Computed values

Calculations on Pa2GeTe in #166 with r²SCAN+rVV10 yield a ΔHf of -0.7 eV/atom. Calculations on Ir4B in #166 with r2SCAN yield a density of 20.24 g/cm3, a formation energy with respect to competing phases of 183 meV/atom, a cohesive energy per atom of 6.88 eV/atom and a density of states at the Fermi energy of 0.91 per eV per atom.